Calculated properties

According to r²SCAN, cadmium replacing scandium (Cd_Sc) in monoclinic ordered Sc0.125Al0.875N [Cm] (ordered alloy) (remark: this charge state isn't settled) has a net atomic charge of Cd from Bader analysis, defect charge state +1 of 1.03 e. According to r²SCAN, Cd on Nb's site in ferroelectric LiNbO3 [R3c] has a net atomic charge of Cd from Bader analysis, defect charge state +3 of 1.39 e, a net atomic charge of Cd from Bader analysis, defect charge state +2 of 1.40 e, a net atomic charge of Cd from Bader analysis, defect charge state +1 of 1.37 e and a net atomic charge of Cd from Bader analysis, defect charge state -3 of 1.37 e.